First-principles data

Task: estimate the r²SCAN+rVV10 with HSE06 band edges result for rhodium(001) deposited on tetragonal zirconia-type zirconia(101).
Answer: barrier height ΦBn 2.21 eV

Q: What does r²SCAN+rVV10 give for P21/m Ir4Si5(001) deposited on R-3m LaSb5O12(10-11)?
A: The shortest interfacial contact distance is 1.63 Å and the interface dipole potential is -0.0790 eV.

Task: estimate the r²SCAN+rVV10 result for P213 rhodium silicide (110) deposited on Amm2 potassium niobate (010) (remark: this method failed a lab check: work of separation).
Answer: work of interfacial separation 1.17 J/m²

Q: What does r²SCAN+rVV10 with HSE06 band edges give for Fddd RuGa2(111) contacted by P4/mmm TiAlN2(001) [rock salt (100)] (remark: this method failed a lab check: a barrier's change between two metals on one substrate)?
A: The barrier height ΦBn is 0.779 eV and the barrier height ΦBp is -0.190 eV.

Q: What does r²SCAN+rVV10 with HSE06 band edges give for P6322 CaTa4O11(10-12) contacted by Fm-3m aluminum(100) (remark: this method failed a lab check: a barrier's change between two metals on one substrate)?
A: The barrier height ΦBn is 0.940 eV and the barrier height ΦBp is 4.01 eV.

Q: What does r²SCAN+rVV10 with HSE06 band edges give for P4/mmm CoPt(101) on Fm-3m Na2Te(111) (remark: this method failed a lab check: a barrier's change between two metals on one substrate)?
A: The barrier height ΦBn is 0.335 eV and the barrier height ΦBp is 2.38 eV.

Task: estimate the r²SCAN+rVV10 result for Fm-3m silver(100) deposited on Fm-3m tantalum nitride (100).
Answer: work of interfacial separation 1.56 J/m², shortest interfacial contact distance 2.41 Å and ΔΦ (Ag relative to TaN) 1.16 eV

Q: What does r²SCAN+rVV10 give for I4/mcm barium ditelluride (112) deposited on Fd-3m germanium(110)?
A: The work of interfacial separation is 1.04 J/m², the shortest interfacial contact distance is 2.73 Å and the interface dipole potential is -1.32 eV.

Task: estimate the r2SCAN result for the Er2MgSi2 (301) surface in P4/mbm, tetragonal.
Answer: surface energy per unit area 1.5 J/m²

Task: estimate the r²SCAN+rVV10 result for Fm-3m TaN(100) on Cmc21 Rb2S3(110) (remark: this method failed a lab check: work of separation).
Answer: work of interfacial separation 0.530 J/m²

Q: What does r²SCAN+rVV10 give for 1L-WSeTe/1L-zirconium disulfide (remark: unreliable, as it has next to no gap)?
A: The adhesion energy is 16.5 meV Å⁻², the interfacial distance is 3.56 Å and the interface dipole energy is -0.601 eV.

Task: estimate the r²SCAN+rVV10 result for the gold(110)/1L bismuth selenide contact.
Answer: unrelaxed work of separation W_sep 0.803 J/m², vertical separation dz at the interface 2.35 Å, WF of the contact 5.02 eV and vacuum-level shift ΔE_vac upon sheet adsorption -0.338 eV

Task: estimate the r2SCAN result for La3AlO6 in Cmc21, orthorhombic.
Answer: formation energy from the elements -3.6 eV atom⁻¹

Task: estimate the r²SCAN+rVV10 result for Pnma Sr2Sn(100) on I-4 ZnGa2S4(100).
Answer: work of interfacial separation 1.45 J/m², shortest interfacial contact distance 2.97 Å and interface dipole potential -2.48 eV

Task: estimate the r2SCAN result for BaCdO2 in P3121, trigonal.
Answer: shear modulus μ 18 GPa and modulus of elasticity 50 GPa

Task: estimate the r²SCAN+rVV10 result for Fm-3m aluminum(111) deposited on Pnnm Zr2Se(010), fit 2.
Answer: work of interfacial separation 2.23 J/m², shortest interfacial contact distance 2.69 Å and ΔΦ (Al relative to Zr2Se) 0.284 eV

Task: estimate the r²SCAN+rVV10 result for Fm-3m TiN(100) on P63/mmc AgAlO2(10-10).
Answer: shortest interfacial contact distance 2.00 Å and interface dipole potential -1.00 eV

Task: estimate the r²SCAN with HSE06 band edges result for the amorphous hafnium oxide/NiSi3 interface (remark: a learned potential made the glass; doubtful).
Answer: barrier height ΦBp 4.01 eV

Task: estimate the r²SCAN+rVV10 result for bilayer antimony.
Answer: interlayer separation energy 0.349 J/m², shear-mode force constant per unit area 79.0 GPa/nm and vdW gap between facing atomic planes 2.43 Å

Q: What does r²SCAN+rVV10 give for 1L-magnesium bromide/1L-PtSSe?
A: The adhesion energy is 11.0 meV Å⁻², the interfacial distance is 3.57 Å and the interface dipole energy is -0.127 eV.

Q: What does r²SCAN+rVV10 give for NbS3 in bilayer form?
A: The layer-breathing force constant per unit area (Kz) is 60.0 GPa/nm, the shear-mode force constant per unit area is 18.9 GPa/nm and the vdW gap between facing atomic planes is 2.86 Å.

Task: estimate the r²SCAN+rVV10 result for I4/mmm indium(101) deposited on I4/mcm copper dialuminide (110).
Answer: work of interfacial separation 1.40 J/m², shortest interfacial contact distance 2.69 Å and ΔΦ (In relative to CuAl2) -0.500 eV

Q: What does r²SCAN+rVV10 give for 1L-hafnium trisulfide/1L-tin monosulfide?
A: The adhesion energy is 16.9 meV Å⁻², the interfacial distance is 3.42 Å and the interface dipole energy is 0.0474 eV.

Task: estimate the r²SCAN+rVV10 result for P6/mmm LaGa2(0001) on Cmcm Al2TiO5(011) (remark: this method failed a lab check: work of separation).
Answer: work of interfacial separation 1.10 J/m²

Task: estimate the r²SCAN+rVV10 result for Cmcm V2B3(010) deposited on Ibam Ba2ZnAs2(010).
Answer: shortest interfacial contact distance 2.39 Å and interface dipole potential 2.22 eV

Task: estimate the r²SCAN+rVV10 result for Pm-3m thorium monotelluride (100) deposited on Ia-3d YAG(100), fit 2 (remark: this method failed a lab check: work of separation).
Answer: work of interfacial separation 2.19 J/m²

Task: estimate the r²SCAN+rVV10 result for P63/mmc La(0001) on Pmc21 AlGaN2(010) [wurtzite (10-10)] (remark: this method failed a lab check: work of separation).
Answer: work of interfacial separation 2.59 J/m²

Q: What does r²SCAN+rVV10 with HSE06 band edges give for Fm-3m rubidium hydride (100) on a P42/mnm titanium dioxide (100) substrate?
A: The barrier height for holes going from RbH to TiO2 is 2.56 eV and the barrier height for electrons going from TiO2 to RbH is 3.08 eV.

Q: What does r²SCAN+rVV10 give for F-43m gallium antimonide (100) deposited on P63cm yttrium indium oxide (10-10)?
A: The work of interfacial separation is 1.21 J/m², the shortest interfacial contact distance is 1.89 Å and the interface dipole potential is 1.31 eV.

Q: What does r²SCAN+rVV10 with HSE06 band edges give for P63/mmc MoS2(0001) on F-43m InP(111)A, fit 2?
A: The barrier height for holes going from MoS2 to InP is -0.800 eV and the barrier height for electrons going from InP to MoS2 is -0.736 eV.

Task: estimate the r²SCAN+rVV10 result for Pnma iridium monosilicide (101) deposited on Fm-3m copper(111), fit 3.
Answer: work of interfacial separation 3.54 J/m², shortest interfacial contact distance 2.23 Å and ΔΦ (IrSi relative to Cu) 0.216 eV

Task: estimate the r²SCAN+rVV10 result for Fm-3m aluminum(110) deposited on P63/m silicon nitride (10-10), fit 3 (remark: this method failed a lab check: work of separation).
Answer: work of interfacial separation 2.43 J/m²